Calculated properties

Crystal	Case	Functional	Remark	Total binding energy of the two coadsorbed reactants relative to the free molecules and surface (negative if bound) [eV]
α-cristobalite SiO2(101) surface with 4.9 single silanols/nm²	etch step (*NH)SiF(CH3)2 + HF(g) + NH3(g) → *NH2 + NH3(g) + SiF2(CH3)2(g) (HF breaking the last Si-N back bond, with NH3 as the proton's relay), A_cell = 1.63 nm²	RPBE//r2SCAN+rVV10	not checked against measurements; a proton is already shared or passed in the adsorbed state	-0.92